DFT results

hexagonal KO2Y(11-20) [P6_3/mmc, hexagonal] (6.9 Å film) was studied in r²SCAN, where its E_vac − E_CBM equals 0.79 eV. Within HISS, TlSe-type In0.5Ga0.5Te(1 0 0) (12.4 Å film) is found to have an E_vac − E_CBM of 4.90 eV. trigonal FeKMo2O8(10-10) [P-3m1, trigonal] (9.8 Å film) was studied in GGA-PBEsol, where its E_vac − E_CBM equals 5.27 eV. Within HSE06+D3, a sheet of Sb2SeTe2 [P-1] (2 layers) is found to have an E_vac − E_CBM of 4.37 eV. The (100) surface of LaZnSi [I-4m2] (4.2 Å film) was studied in GGA-PBEsol, where its E_vac − E_CBM equals 2.90 eV. rhombohedral Ag2CaLi2P2(10-11) [R-3m, rhombohedral] (3.6 Å film) was studied in MS-B86bl, where its E_vac − E_CBM equals 2.68 eV. monoclinic AlGa2Li3O6(0 1 0) [Cm, monoclinic] (13.8 Å film) was studied in GGA-PBEsol, where its E_vac − E_CBM equals 4.29 eV. Within N12, the (11-20) face of hexagonal KTe (dipotassium ditelluride) [P6_3/mmc, hexagonal] (5.6 Å film) is found to have an E_vac − E_CBM of 1.95 eV. Within r²SCAN, the (11-20) face of trigonal PdAs2O6 (palladium metaarsenate) [P-31m, trigonal] (4.9 Å film) is found to have an E_vac − E_CBM of 5.66 eV. Within r²SCAN, a neutral S-on-W antisite in a sheet of WMoS4 (24-atom cell) is found to have an E_vac − E_CBM of 5.26 eV. An isolated sheet of monoclinic GaIn5Se5Te [Cm, monoclinic] (2 layers) was studied in rVV10 (remark: doubtful), where its E_vac − E_CBM equals 4.88 eV. Within HISS, a sheet of In6TeS2Se3 [Cm] (2 layers) (remark: doubtful) is found to have an E_vac − E_CBM of 4.08 eV. Within LDA, an isolated sheet of monoclinic Hf2SSe5Sn [Cm, monoclinic] (1 layer) is found to have an E_vac − E_CBM of 5.89 eV. An isolated sheet of rhombohedral chromium(III) iodide (1 layer) was studied in HSE06+D3(BJ), where its E_vac − E_CBM equals 4.47 eV. An isolated sheet of monoclinic PtS6Sn2 [C2/m, monoclinic] (2 layers) was studied in HSE06+D3, where its E_vac − E_CBM equals 4.53 eV. Within GGA-PBEsol, an isolated sheet of In8S2SeTe5 (remark: doubtful) is found to have an E_vac − E_CBM of 4.26 eV. The (001) surface of InSeO3F [P-1] (13.1 Å film) was studied in r²SCAN, where its E_vac − E_CBM equals 3.63 eV. Within HSE06, orthorhombic Ag2Se3Sn(0 1 0) [Imm2, orthorhombic] (18.9 Å film) (remark: doubtful) is found to have an E_vac − E_CBM of 5.15 eV. monoclinic HfMg2O4(1 0 0) [C2/m, monoclinic] (5.3 Å film) was studied in LDA, where its E_vac − E_CBM equals 2.20 eV. Within rVV10, an isolated sheet of monoclinic Sn2S3 (tin sesquisulfide) [P2_1/m, monoclinic] (1 layer) is found to have an E_vac − E_CBM of 4.87 eV. In experiments on Sn2S3 (Pnma), the electron affinity is 3.56 eV (single crystal, 300 K, XPS and IPES). Within r²SCAN-L, the (0001) face of hexagonal In2Se (indium(I) selenide) [P6_3/mmc, hexagonal] (11.3 Å film) is found to have an E_vac − E_CBM of 3.48 eV. Within r²SCAN, the (1 0 0) face of tetragonal CeS2 (cerium disulfide) [P4/nmm, tetragonal] (16.0 Å film) is found to have an E_vac − E_CBM of 6.29 eV. Within PBEsol+D3(BJ), an isolated sheet of Bi4S2Sb2Te7 (remark: doubtful) is found to have an E_vac − E_CBM of 4.76 eV. An isolated sheet of rhombohedral Bi2O4Sr [R-3m, rhombohedral] (1 layer) was studied in LAK, where its E_vac − E_CBM equals 1.31 eV.